Q: What does r2SCAN with HSE06 band edges + a hydrogenic model with r2SCAN's band mass give for a substitutional Br impurity at the As site in gallium aluminum arsenide Ga<sub>7</sub>AlAs<sub>8</sub> (F-43m) (an ordered alloy, on the 16e site with 4 Ga neighbours at a mean 2.46 Å, in the growth that favours it most, with chemical potentials relative to the elements of -1.56 eV for Br and -0.9 eV for As) (remark: not checked against measurements)?
A: The charge-state +1 formation energy (E<sub>F</sub> at the VB maximum) is 1.86 eV and the charge-state 0 formation energy (E<sub>F</sub> at the VB maximum) is 3.33 eV.